Task: estimate the AM05 result for In2PN (P-4m2) (remark: doubtful).
Answer: VRH shear modulus G 35.42 GPa, aggregate Young's modulus Y (VRH) 93.25 GPa, VRH Poisson's ratio 0.316, aggregate compressional wave velocity V_P 4.872 km/s, shear sound speed (polycrystalline) 2.525 km/s and elastic Debye temperature θ_D 307.3 K

Task: estimate the PW91 result for the (11-20) WC-type MoN surface (slab thickness = 5.7 Å).
Answer: work function φ 4.38 eV
In experiments on MoN (phase not stated), the work function is 5.33 eV (capacitor top electrode material).

Q: What does RPBE give for the (0001) α-quartz GeO₂ surface (P3₂21) (slab thickness = 9.6 Å)?
A: The conduction band minimum below the vacuum level is 4.80 eV.

Task: estimate the PBE+D3(BJ) result for a sheet of MoSeTe (P21/m) (2 layers).
Answer: work function φ 4.66 eV

Q: What does PBE+D3(BJ) give for Tl₃Al₃Se₅Te (Cm)?
A: The direction-averaged hole mass m_h (harmonic mean) is 0.182 m_e, the VRH shear modulus G is 14.29 GPa, the aggregate Young's modulus Y (VRH) is 36.12 GPa, the highest zone-center phonon frequency of the computed cell is 392.5 cm^-1 and the VRH Poisson's ratio is 0.264.

Q: What does PET-OMat-S (machine-learned potential) give for the (11-20) SnGe₂SeTe₂ surface (P3m1) (slab thickness = 6.3 Å)?
A: The γ_surf is 0.34 J m⁻².

Task: estimate the PBE result for ordered Ge₁.₅Sn₁.₅N₄ (Pm).
Answer: atomic volume 14.8 Å^3/atom

Q: What does PBEsol give for Sc₂PtCdZn₂ (Amm2)?
A: The formation energy is -0.56 eV atom⁻¹.

Task: estimate the LDA result for the (110) surface of TaRu2Al (P4/mmm) (6.5 Å film) (remark: doubtful: it includes the strain energy of another functional's geometry).
Answer: γ_surf 2.83 J m⁻²

Q: What does rev-vdW-DF2 give for Al_{Pb} in Cu3Au-type Pt₃Pb (1 out of 8)?
A: The ΔE_sub is -2.96 eV.

Q: What does PW91 give for the (100) t-HfO₂ surface (slab thickness = 7.2 Å)?
A: The conduction band minimum below the vacuum level is 2.07 eV.
When HfO2 (phase not stated) is measured, the electron affinity is 2.7 eV.

Task: estimate the PBE result for the (11-20) ordered AlP₀.₅As₀.₅ surface (R3m) (slab thickness = 6.0 Å).
Answer: E_vac − E_VBM 5.44 eV